Calculated properties

r2SCAN+SOC gives an Au substitutional on Ag (5-fold site) in Ag3Al4InLa2 [P-4m2] (1 in 12) a N(E) within ~0.4 eV of EF of 0.423 states/eV per atom.
DFT-r2SCAN gives a (100) film of Nb3W4Mo4 (about 14 Å thick (on the ordered crystal's own axes)) an E_vac − EF of 4.3 eV.
DFT-r2SCAN predicts that a F substitutional on O (3-fold site) in O6ScSr2Zr [C2/m] (1 in 18) has a N(E) within ~0.4 eV of EF of 0.714 states/eV per atom.
PET-OMAD-S+D3(BJ) (machine-learned potential) predicts that a Hg substitutional on Cd (site 4 of 4) in ordered Cd0.8Zn0.2S0.8Se0.2 [Imm2] (1 in 12) has a substitution energy of 0.9 eV.
PET-MAD-S 1.6 (machine-learned potential) predicts that Zr substituting for Hf in Hf2V2C3 [C2/m] (1 in 10) has a substitution energy of 0.1 eV.
DFT-PBEsol predicts that ordered TaW0.5Mo1.5N2 [P4mm] (remark: without LO-TO splitting) has a maximum zone-center phonon frequency (no LO-TO splitting) of 604 cm-1.
HISS gives the (100) surface of Co2Mg3Y2 [Cmmm] (7.4 Å film) an E_vac − EF of 3.3 eV.
DFT-HSE06 predicts that Co4Hf8SbSn3 [Cm] has a calculated energy band gap of 0.0 eV.
DFT-r2SCAN predicts that the (001) surface of Pt2Rh [I41/amd] (11.6 Å film) has a N(E) within ~0.2 eV of EF of 1.884 states/eV per atom.
PET-MAD-S 1.6 (machine-learned potential) gives AcAsOZn [P4/nmm] a volume of 20 Å^3/atom.
LC-ωPBE predicts that a Mo substitutional on Pb in α-OPb [P4/nmm] (1 in 16) has a calculated energy gap between occupied and unoccupied states of 4.232 eV, a total magnetization of the cell of 2 μB and a largest atomic spin magnetic moment of 1.273 μB.
DFT-r2SCAN predicts that a freestanding sheet of ordered MoS0.5Se0.5Te [Cm] (3 layers) (remark: doubtful) has a VBM depth below vacuum of 5.2 eV.
vdW-DF2 gives the (101) surface of Ge2Ni2Sr [I4/mmm] (7.6 Å film) an E_vac − EF of 4.4 eV.
DFT (LDA) predicts that the (11-20) surface of Ir3Zn [P-6m2] (6.8 Å film) has a calculated energy band gap of 0.0 eV.
DFT-r2SCAN predicts that a W substitutional on Ta in O5Ta2 [Pbam] (12.5% W) has a unit cell dimension a of 5.631 Å, a b-axis length of 12.00 Å, a unit-cell parameter c of 3.573 Å, a ⟨d⟩ from the doped site to its 5 NNs of 1.885 Å and a relative variation of the volume per atom of -0.261 %.
DFT-r2SCAN gives PdRb2SSe [Cm] a ΔEf of -1.1 eV per atom.
HSE06@PBE predicts that α-CsO4Re has a calculated Eg^dir of 5.944 eV.
DFT-r2SCAN predicts that the (11-20) surface of CoIrO6Sr [P312] (10.1 Å film) (remark: doubtful) has a VBM depth below vacuum of 6.2 eV.
DFT-r2SCAN predicts that the (010) surface of CuAlSTe [Cc] (7.9 Å film) has a surface energy per unit area of 0.5 J/m2.
MACE-MPA-0 (machine-learned potential) gives ordered Ge0.75Si0.25 [P21/m] a ΔEf of 0.0 eV per atom.
DFT-PBEsol gives an Ag substitutional on Mg in CaMgO6Ti2 [R3] (1 in 4) a total magnetization of the cell of 1 μB and a largest atomic spin magnetic moment of 0.400 μB.
DFT (LDA) predicts that the (11-20) surface of C2GeV4Zn [P-6m2] (4.4 Å film) has a N(E) within ~0.2 eV of EF of 0.538 states/eV per atom.
DFT-r2SCAN gives a Re substitutional on Mn in Heusler Co2GaMn (12.5% Re) a N(E) within ~0.4 eV of EF of 0.639 states/eV per atom, a spin polarisation in the vicinity of the Fermi level of 19.33 %, a total magnetization of the cell of 33.72 μB and a largest atomic spin magnetic moment of 3.144 μB.
DFT-HSE06 predicts that a Ge substitutional on In in Cu3Au-type InPt3 (1 in 8) has a N(E) within ~0.4 eV of EF of 0.539 states/eV per atom.